We ran WC on YAlO3 [Cc] and found that its electron effective mass is 0.48 m_e.
When CsK₃Cl₄ [#166] (-0.8% [11-20] uniaxial strain) is calculated with PBE, the electron effective mass is 0.45 m_e.
We ran r²SCAN on KNiPS4 [P42/mnm] and found that its electron effective mass is 1.04 m_e.
We ran PBEsol on Pb₃ZrTi₂O₉ [#6] (+2.25% equibiaxial strain in (001), other strain components zero) (remark: doubtful) and found that its electron effective mass is 1.07 m_e.
We ran LDA on alpha-SnSe [Pnma] (+1.5% uniaxial strain along [010]) (remark: doubtful) and found that its electron effective mass is 0.13 m_e.
We ran PBEsol on a sheet of In4Ga2Se5S and found that its electron effective mass is 0.18 m_e.
When MgCd₂HgSe₄ [#25] (-1.5% [010] uniaxial strain) is calculated with GLLB-SC, the electron effective mass is 0.11 m_e.
When CsPbClBr₂ [#123] (-4.5% strain along the [100] axis, no transverse cell relaxation) is calculated with LDA, the electron effective mass is 0.14 m_e.
We ran LDA on GaAlO₃ [#161] (biaxially strained by +1% in the (0001) plane) and found that its electron effective mass is 0.34 m_e.
When AlBNP [#156] (biaxially strained by -3% in the (0001) plane) is calculated with r²SCAN, the electron effective mass is 0.41 m_e.
We ran PBEsol on delafossite CuAlO2 [R-3m] and found that its electron effective mass is 0.68 m_e.
When Lu₂SiO₅ (lutetium oxyorthosilicate) [#14] is calculated with PBE, the electron effective mass is 0.46 m_e.
When Y₃GaAl₂N₆ [#156] is calculated with PBEsol, the electron effective mass is 0.25 m_e.
We ran rev-vdW-DF2 on GeBi4Te7 [P-3m1] (+2.4% uniaxial strain along [11-20]) and found that its electron effective mass is 0.11 m_e. As measured, GeBi4Te7 (P-3m1) has an electron mass of 0.27 m_e (conductivity mass, strongly degenerate n-type, reflectivity).
When Sr₂PbHfO₆ [#225] is calculated with r²SCAN (remark: doubtful), the electron effective mass is 0.34 m_e.
We ran GFN1-xTB (tight binding) on a sheet of WMoSe4 and found that its electron effective mass is 0.58 m_e.